Simulation summary

- single adatom of Nb at a step of type A (square microfacet) on Co(0001): transition-state theory on r2SCAN+rVV10 with RPBE's prefactor (remark: this method missed its lab check on barriers) interlayer mass-transport rate per path, hopping mechanism, downward, at 25 °C 0.00011 s⁻¹, interlayer mass-transport rate per path, hopping mechanism, downward, at 100 °C 0.20 s⁻¹, interlayer mass-transport rate per path, hopping mechanism, downward, at 250 °C 1100 s⁻¹, interlayer mass-transport rate per path, hopping mechanism, downward, at 400 °C 130000 s⁻¹